Simulation summary

crystal & space group & functional & computed lowest vertical gap relative to E$_{g}$ at the mTASK level [eV] \\
\hline
Rb3Cu2Ge2Cl13 & Pmm2 & mTASK & 0.06 \\